MACE-MPA-0 (machine-learned potential) predicts that a neutral C interstitial in TaNb2N3 in P-6m2 (24-atom cell, from the pure elements) has a formation enthalpy of 4.5 eV.

r²SCAN+rVV10 predicts that the (010) face of Mo2Ta3 in Fmmm (9.2 Å film) has an average DOS within approximately ±0.2 eV of the Fermi level of 0.886 states/eV per atom.

DFT-PBE predicts that the (101) face of indium monotelluride (InTe) in I4/mcm (8.1 Å film) (remark: doubtful: it includes the strain energy of another functional's geometry) has a specific surface energy of 0.3 J/m^2.

PBE+D3(BJ) predicts that ordered Al0.5Ga0.5As in Cm has a volume of 23 Å^3/atom.